RbKMg2F6 [Fm-3m, cubic] by DFT (r2SCAN) → total magnetic moment per atom 0.00 Bohr magnetons per atom